{"formula": "Sc5TiCo6", "sg": "Cmmm", "xc": "r2SCAN meta-GGA", "mean Bader basin volume (Sc) [Å³]": 10.6, "mean Bader basin volume (Ti) [Å³]": 10.8, "mean Bader basin volume (Co) [Å³]": 19.5}
{"formula": "TaV2Rh", "sg": "P42/mmc", "xc": "r2SCAN meta-GGA", "mean Bader charge (Ta) [e]": 0.59, "mean Bader charge (V) [e]": 0.68, "mean Bader charge (Rh) [e]": -1.95}
{"formula": "MnCrVO4", "sg": "Imma", "xc": "HSE06 hybrid DFT", "sizes of the largest moments within atomic spheres (Mn) [μB]": 4.05, "sizes of the largest moments within atomic spheres (Cr) [μB]": 2.47, "sizes of the largest moments within atomic spheres (V) [μB]": 1.54}
{"formula": "GdCmS3", "sg": "Pnma", "xc": "r2SCAN meta-GGA", "field gradient Vzz (Gd) [×10²¹ V/m²]": -6.94, "field gradient's asymmetry (Gd)": 0.50, "quadrupole coupling size (Gd) [MHz]": 213, "highest NQR line (Gd) [MHz]": 111}
{"formula": "Tl3UNp2S6", "sg": "C2/m", "xc": "r2SCAN+rVV10", "effective density of valence states at 300 K [per cm³]": 1.8e+20, "distance to the next valence band of its spin [eV]": 0.02, "distance to the valence top of the other spin [eV]": 1.74}
{"formula": "Y2Rh4Ga3Ge", "sg": "P-4m2", "xc": "r2SCAN meta-GGA", "states at the Fermi level per eV per atom of its element (Y 4d)": 0.68, "states at the Fermi level per eV per atom of its element (Rh 4d)": 0.42, "states at the Fermi level per eV per atom of its element (Ga 4s)": 0.037, "states at the Fermi level per eV per atom of its element (Ga 4p)": 0.38, "states at the Fermi level per eV per atom of its element (Ge 4s)": 0.032, "states at the Fermi level per eV per atom of its element (Ge 4p)": 0.58}
{"formula": "BaSr2Si3O9", "sg": "P-1", "xc": "r2SCAN shifted to the HSE06 gap", "onset of direct absorption at 1 per μm [eV]": 7.08, "theoretical onset above band gap [eV]": 0.82, "onset of direct absorption at 10 per μm [eV]": 7.83, "direct absorption at 589 nm [per μm]": 0.00, "efficiency of an ideal solar cell 0.5 μm thick by direct absorption [%]": 0.0}
{"formula": "HfZr2Ge2", "sg": "P4/mbm", "xc": "r2SCAN meta-GGA", "field gradient Vzz (Hf) [×10²¹ V/m²]": -2.02, "field gradient's asymmetry (Hf)": 0.00, "quadrupole coupling size (Hf) [MHz]": 164, "highest NQR line (Hf) [MHz]": 35.2, "field gradient Vzz (Zr) [×10²¹ V/m²]": 1.12, "field gradient's asymmetry (Zr)": 0.37}